Computed values

When AlB2-type titanium diboride (P6/mmm) is calculated with WC, the density of states within about 0.4 eV of the Fermi level is 0.146 states/eV per atom. We ran AM05 on trigonal titanium molybdenum nitride Ti5MoN6 (P-3m1) and found that its density of states within about 0.4 eV of the Fermi level is 0.470 states/eV per atom. When tetragonal Mg-Cd-Pt-Au compound Mg3Cd3Pt4Au2 (I4/mmm) is calculated with rev-vdW-DF2, the density of states within about 0.4 eV of the Fermi level is 0.279 states/eV per atom. We ran WC on rhombohedral Ga3B4Sb7 (R3m) and found that its density of states within about 0.4 eV of the Fermi level is 0.090 states/eV per atom. When orthorhombic Ti-Mg-Cd compound Ti4MgCd (Cmmm) is calculated with r2SCAN (remark: doubtful: the average over energy may be far from the value at the Fermi level itself, and can even change the other way), the density of states within about 0.4 eV of the Fermi level is 0.637 states/eV per atom. When monoclinic Pt-Pd-Tl compound PtPd2Tl (C2/m) is calculated with SOGGA, the density of states within about 0.4 eV of the Fermi level is 0.828 states/eV per atom. When monoclinic zirconium monogermanide (P2_1/m) is calculated with LDA, the density of states within about 0.4 eV of the Fermi level is 0.396 states/eV per atom. When Ag2Ge4Sb5As (Cm) is calculated with r2SCAN, the density of states within about 0.4 eV of the Fermi level is 0.178 states/eV per atom.